Calculated properties

Q: What does DFT-HSE06 give for Ba5RaAs3I3 (Cm)?
A: The ΔH$_f$ is -1.69 eV atom⁻¹.

Task: estimate the DFT-r2SCAN result for Ag$_2$I$_4$Se (No. 87).
Answer: ΔH$_f$ -0.28 eV atom⁻¹

Q: What does WC give for AgMg$_2$Pt (No. 225)?
A: The ΔH$_f$ is -0.56 eV atom⁻¹.

Task: estimate the BEEF-vdW result for BaZn4La (F-43m).
Answer: ΔH$_f$ -0.22 eV atom⁻¹

Q: What does DFT (LDA) give for GaIrMgTi (No. 216)?
A: The ΔH$_f$ is -0.60 eV atom⁻¹.

Q: What does SevenNet-0 (machine-learned potential) give for Hf4ZnGaO2 (P-6m2)?
A: The ΔH$_f$ is -1.23 eV atom⁻¹.

Q: What does DFT-r2SCAN give for CaGe$_2$NiRh (No. 119)?
A: The ΔH$_f$ is -0.67 eV atom⁻¹.

Task: estimate the MACE-MPA-0 (machine-learned potential) result for Br$_5$In$_3$Na$_2$ (No. 12).
Answer: ΔH$_f$ -1.15 eV atom⁻¹

Task: estimate the DFT-PBEsol result for BaCa2FeO5 (Immm) (remark: doubtful).
Answer: ΔH$_f$ -2.49 eV atom⁻¹

Task: estimate the RPA@r²SCAN result for Cd$_2$La (No. 191) (remark: doubtful: it includes the strain energy of another functional's geometry).
Answer: ΔH$_f$ -0.39 eV atom⁻¹

Task: estimate the PET-MAD-S 1.6 (machine-learned potential) result for NaGaIn2Br6 (R-3).
Answer: ΔH$_f$ -1.10 eV atom⁻¹

Q: What does DFT (LDA) give for NiCu2Ag (P2/m) (remark: doubtful: it includes the strain energy of another functional's geometry)?
A: The ΔH$_f$ is 0.18 eV atom⁻¹.

Q: What does MS1 give for BaS$_3$Ti (No. 167)?
A: The ΔH$_f$ is -1.75 eV atom⁻¹.

Q: What does DFT-r2SCAN give for Hf$_2$IrSi$_2$ (No. 71)?
A: The ΔH$_f$ is -0.99 eV atom⁻¹.

Q: What does WC give for SrYGa2 (Amm2)?
A: The ΔH$_f$ is -0.53 eV atom⁻¹.

Q: What does DFT-HSE06 give for NbTa$_4$W$_5$ (No. 123)?
A: The ΔH$_f$ is -0.09 eV atom⁻¹.

Task: estimate the PET-OMAD-S (machine-learned potential) result for Al$_2$As$_2$Ca (No. 166).
Answer: ΔH$_f$ -0.66 eV atom⁻¹

Q: What does DFT-HSE06 give for Pb$_3$Se$_3$SnTe (No. 160)?
A: The ΔH$_f$ is -0.51 eV atom⁻¹.

Task: estimate the DFT-HSE06 result for GaMgRu (No. 47).
Answer: ΔH$_f$ -0.30 eV atom⁻¹

Q: What does TM give for IrMn$_3$Rh$_2$Sn$_3$Ti$_3$ (No. 44) (remark: doubtful: the cell isn't fully relaxed)?
A: The ΔH$_f$ is -0.55 eV atom⁻¹.

Task: estimate the DFT-PBEsol result for CaCdMgZn$_2$ (No. 119).
Answer: ΔH$_f$ -0.20 eV atom⁻¹

Q: What does RPA@r²SCAN give for NiAs-type AlAs?
A: The ΔH$_f$ is -0.36 eV atom⁻¹.
In experiments on AlAs (zincblende, F-43m), the formation enthalpy is -116.3 kJ/mol (300 K).

Task: estimate the r²SCAN+rVV10 result for Te$_2$Ti$_3$ (No. 139) (remark: doubtful: it includes the strain energy of another functional's geometry).
Answer: ΔH$_f$ -0.63 eV atom⁻¹

Q: What does DFT-r2SCAN give for Be$_4$OSe$_3$ (No. 38)?
A: The ΔH$_f$ is -1.11 eV atom⁻¹.

Task: estimate the PBEsol+D3(BJ) result for SrPbS2O8 (P-3m1) (remark: doubtful: it includes the strain energy of another functional's geometry).
Answer: ΔH$_f$ -1.90 eV atom⁻¹

Task: estimate the SevenNet-0 (machine-learned potential) result for Rh3Sb (P63/mmc).
Answer: ΔH$_f$ -0.22 eV atom⁻¹

Q: What does DFT-r2SCAN give for ScZrTi2Bi2 (I4mm)?
A: The ΔH$_f$ is -0.43 eV atom⁻¹.

Task: estimate the r²SCAN-L result for InCu (P63/mmc).
Answer: ΔH$_f$ 0.01 eV atom⁻¹

Task: estimate the DFT (LDA) result for Al$_3$Cl$_4$InO$_4$ (No. 42).
Answer: ΔH$_f$ -2.42 eV atom⁻¹

Task: estimate the DFT (LDA) result for CdHgSe$_2$TeZn (No. 8) (remark: doubtful: it includes the strain energy of another functional's geometry).
Answer: ΔH$_f$ -0.37 eV atom⁻¹

Q: What does DFT-PBEsol give for In3P2As (P3m1)?
A: The ΔH$_f$ is -0.19 eV atom⁻¹.

Task: estimate the TM result for CdHgSTe (No. 160) (remark: doubtful: it includes the strain energy of another functional's geometry).
Answer: ΔH$_f$ -0.25 eV atom⁻¹